First-principles data

| compound | symmetry | system | method | remark | result |
|---|---|---|---|---|---|
| Lu4NO3 | Pm-3m | - | GAM | - | Poisson's ratio (Hill average) 0.273; longitudinal speed of sound in a polycrystal 4.345 km/s; transverse speed of sound in a polycrystal 2.430 km/s; elastic Debye temperature 334.1 K |
| VFe | Imma | - | GGA-PBEsol | - | Poisson's ratio (Hill average) 0.309; longitudinal speed of sound in a polycrystal 6.275 km/s; transverse speed of sound in a polycrystal 3.299 km/s; elastic Debye temperature 487.5 K |
| KBaAs | F-43m | constrained to the KBaSb lattice | SOGGA | - | Poisson's ratio (Hill average) 0.215; longitudinal speed of sound in a polycrystal 2.688 km/s; transverse speed of sound in a polycrystal 1.620 km/s; elastic Debye temperature 150.4 K |
| Ni4Cd3Al | I4/mmm | on the lattice of Pd4Cd3Al | r²SCAN | doubtful | Poisson's ratio (Hill average) 0.340; longitudinal speed of sound in a polycrystal 3.272 km/s |